## zincite (ZnO)
r2SCAN+rVV10 results
formation energy per atom: -1.67 eV/atom
expt.: formation enthalpy -83.2 kcal/mol (wurtzite)

## NbBeSi (space group P4/nmm)
DFT-r2SCAN results
formation energy per atom: -0.39 eV/atom

## UTiNb₂O₁₀ (space group Fddd, orthorhombic)
DFT-r2SCAN results
formation energy per atom: -3.10 eV/atom

## Dy4Ge3Se3S9 (space group R3c)
DFT-r2SCAN results
formation energy per atom: -1.40 eV/atom

## KRh2In4 (space group P4/mmm)
DFT-PBE results
formation energy per atom: -0.18 eV/atom

## ordered SrIn₂.₅Al₀.₅ (space group P4/mmm, tetragonal)
DFT-r2SCAN results
formation energy per atom: -0.30 eV/atom

## Y₃Pd₂Pt₄In₃ (space group P3̄m1, trigonal)
DFT-r2SCAN results
formation energy per atom: -0.97 eV/atom

## HBO₂ (space group C2, monoclinic)
DFT-r2SCAN results
formation energy per atom: -1.95 eV/atom
expt.: HBO2 (phase not stated): formation enthalpy -794.25 kJ/mol (298.15 K)

## Ca₃Pd₂PtP₃ (space group P6̄2m, hexagonal)
DFT-r2SCAN results
formation energy per atom: -1.17 eV/atom

## Th₂Si(P₂O₇)₃ (space group P2₁, monoclinic)
DFT-r2SCAN results
formation energy per atom: -2.80 eV/atom

## Rb₃Mg₃H₂F₇ (space group Pmmm, orthorhombic)
r2SCAN+rVV10 results
formation energy per atom: -2.86 eV/atom

## Au₂Be (space group I4/mmm, tetragonal)
DFT-r2SCAN results
formation energy per atom: -0.12 eV/atom

## K2HgSnS4 (space group I-42m)
DFT-r2SCAN results
formation energy per atom: -0.88 eV/atom

## GeAsSe (space group Cmc2₁, orthorhombic)
r2SCAN+D4 results
formation energy per atom: -0.16 eV/atom

## Nb₃Mo₃SnSi (space group R3, rhombohedral)
r2SCAN+rVV10 results
formation energy per atom: -0.29 eV/atom

## MgZrIr2 (space group P4/mmm)
DFT-r2SCAN results
formation energy per atom: -0.80 eV/atom